Computed values

vdW-DF2 run on tetragonal Al5 Cu1 Hf1 in P4/mmm, Zn substituting for Cu, 1 in 4 (remark: doubtful: it includes the strain energy of another functional's geometry) finished: substitutional energy = 1.01 eV
BEEF-vdW run on rhombohedral In4 Se8 Sn1 in R3m, Br substituting for Se (next to 3 In), 1 in 16 (remark: doubtful: it includes the strain energy of another functional's geometry) finished: substitutional energy = -0.94 eV
SevenNet-0 (machine-learned potential) run on KFeAs in P4/nmm, Co substituting for Fe, 1 in 8 finished: substitutional energy = -0.56 eV
rev-vdW-DF2 run on HfCo2NiSi5 in P3m1, Ga substituting for Si (site 5 of 5), 1 in 20 (remark: doubtful: it includes the strain energy of another functional's geometry) finished: substitutional energy = 0.16 eV